| compound | case | method | remark | result |
|---|---|---|---|---|
| OH-terminated amorphous SiO₂ (4.1 OH nm⁻²) | H2O adsorbed on a full inhibitor layer of 2,2,6,6-tetramethyl-3,5-heptanedione (enol) (bound by Hthd + OH* → C11H19O2* + H2O; 1.4 per nm²), 1.45 nm² cell | r²SCAN+rVV10 | this method missed its lab check on layers' densities and losses; one patch of a glass that a learned potential made; the reference surface relaxed to a lower form; the slab has a lower form | molecular adsorption energy (negative if bound) -0.50 eV |
| gaseous SnMe3(SiCl3)⁻ | doublet, anion of: trimethyl(trichlorosilyl)tin | ωB97X-D3(BJ) | - | largest C-Sn-Si angle 122 degrees |
| adsorbed cyclo-C(CH₂CH₂)CHCHCHCH on the (110) surface of molybdenum | - | r²SCAN+rVV10//rev-vdW-DF2 | the same calculation in rev-vdW-DF2 missed its lab check | formation energy (against CH4(g) and H2(g)) 5.34 eV |
| NH₂/H-terminated Si(100)-(2×1) (one of each per dimer, all NH₂ on the same side of the dimer row) | reaction N-H* + SiH(NMe2)3 → N-SiH(NMe2)2* + HNMe2 (first ligand exchange), 1.18 nm² cell | HSE06-D3(BJ)//r²SCAN+rVV10 | its k-points omit Γ, so the gap may be too wide | computed gap of the thin slab with its surface states (before the step) 1.96 eV; highest occupied level of the slab (before the step, relative to vacuum) -4.82 eV; lowest unoccupied level of the slab (before the step, relative to vacuum) -2.85 eV; computed gap of the thin slab with its surface states (at the transition state) 1.89 eV; computed gap of the thin slab with its surface states (after the step, with any gaseous product gone) 1.99 eV; highest occupied level of the slab (after the step, with any gaseous product gone, relative to vacuum) -4.67 eV |
| substrate-free ZrO₂ film with a thickness of 8 cation layers, cut parallel to the (011) plane of the polar Pca21 crystal | polar axis c, with 1 × (F⁻ added on the positive face and O replaced by F on the negative face) per 38 Å² cell | r²SCAN+rVV10 | not checked against measurements | mean bond length in cation layer 7 (counted from the polarization's positive face) 2.150 Å; mean bond length in cation layer 8 (counted from the polarization's positive face) 2.088 Å |
| one excess Co atom in hydrogenated a-SiN at 20 at.% H | charge -1, Fermi level at mid-gap, mean over cells' lowest sites | r²SCAN+rVV10 on r²SCAN geometries | not checked against measurements; the glass is a bond-switching model | solution energy (against bulk Co) 1.67 eV; solution energy (against a free Co atom) -3.22 eV |
| outward diffusion of C at the Co/Si-terminated CoSi(100) surface | 1.3 C atoms/nm², from its most stable site 2.15 to 4.3 Å deep to that up to 2.15 Å deep | BEEF-vdW on rescaled rev-vdW-DF2 geometries | not checked against measurements | overall barrier (without zero-point energy) 0.31 eV |
| zinc blende silicon carbide | Co_Si, in its lowest form at each charge | DD-r²SCAN | the spin is unsure; not checked against measurements | relaxation volume (charge -1, Fermi level at the valence band top) 3.8 Å³; relaxation volume (charge -1, Fermi level at the conduction band bottom) 4.1 Å³; slope of the formation energy with tensile biaxial strain in the (001) plane (charge -1, Fermi level at the valence band top, minimum over orientations) -90 meV/%; slope of the formation energy with tensile biaxial strain in the (001) plane (charge -1, Fermi level at the valence band top, maximum over orientations) -48 meV/%; slope of the formation energy with tensile strain under uniaxial stress along [110] (charge -1, Fermi level at the valence band top, minimum over orientations) -48 meV/%; slope of the formation energy with tensile strain under uniaxial stress along [110] (charge -1, Fermi level at the valence band top, maximum over orientations) -25 meV/% |
| an isolated pair of neutral H and W atoms | lowest electronic state found, relative to the separate atoms | scalar-relativistic PBE0 | not checked against measurements; lacks spin-orbit coupling, which matters here | interaction energy (1 Å apart) 7.955 eV; interaction energy (1.1 Å apart) 3.722 eV; interaction energy (1.2 Å apart) 0.986 eV; interaction energy (1.3 Å apart) -0.757 eV; interaction energy (1.4 Å apart) -1.829 eV |
| atomic C adsorbed on Ir(211) precovered with 3.7 O per nm² | 1.09 nm² cell | RPBE//rev-vdW-DF2 | the same calculation in rev-vdW-DF2 missed its lab check on clean surfaces | formation energy (against CH4(g) and H2(g)) 2.11 eV; change in adsorption energy from the clean surface (positive if weaker) 0.53 eV |
| gaseous CHCl3 | name: trichloromethane | B2GP-PLYP-D3(BJ)//ωB97X-D3(BJ) | not checked against measurements | adiabatic electron affinity (the anion is in loosely held pieces) 1.03 eV; anion vertical detachment energy (the anion is in loosely held pieces) 4.13 eV |
| bond-breaking step that turns adsorbed Ti(NH₃)I₂ into adsorbed Ti(NH₃)I plus iodine adatom on N/Ti-terminated TiN(100) | - | rev-vdW-DF2 | - | Ti-I distance in the transition state (breaking bond) 3.94 Å; magnitude of the transition state's imaginary frequency (rigid slab) 35 cm-1; net Bader charge on the adsorbate in the transition state -0.09 e; zero-point correction to the forward barrier -0.02 eV |
| gas-phase ion-pair formation e⁻ + GaCl3(SMe2) → GaCl2(SMe2)⁺ + Cl⁻ + e⁻ | - | B2GP-PLYP-D3(BJ)//ωB97X-D3(BJ) | not checked against measurements | thermochemical threshold energy at 0 K 7.32 eV |
| an adlayer of atomic N on Pt(111) | 1.29 nm² cell | r²SCAN+rVV10//rev-vdW-DF2 | - | mean formation energy per adsorbate (0.8 per nm², against N2(g)) -0.04 eV; mean formation energy per adsorbate (2.3 per nm², against N2(g)) 0.07 eV; mean formation energy per adsorbate (4.7 per nm², against N2(g)) 0.29 eV; mean formation energy per adsorbate (5.4 per nm², against N2(g)) 0.36 eV; mean formation energy per adsorbate (7.0 per nm², against N2(g)) 0.57 eV; mean formation energy per adsorbate (9.3 per nm², against N2(g)) 0.88 eV |
| gaseous Mo(C4H6)(CO)2 | name: (butadiene)dicarbonylmolybdenum | ωB97X-D3(BJ) | - | shortest Mo-C distance (center to ligand) 1.912 Å; longest Mo-C distance (center to ligand) 2.265 Å; C-Mo-C angle 83 degrees; smallest C-Mo-C4H6 angle 103 degrees; largest C-Mo-C4H6 angle 130 degrees |
| V_O defect in the TiN(001)–m-HfO₂(010)–TiN(001) sandwich | 2.0 Å from the electrode's outer plane at interface 1, at a site bonded to 3 Hf + 1 Ti, 9.4×10¹³ per cm² | LAK | one site in one model; only its sign was checked against measurements | shift of the electron barrier (positive if the effective work function rises) -0.07 eV |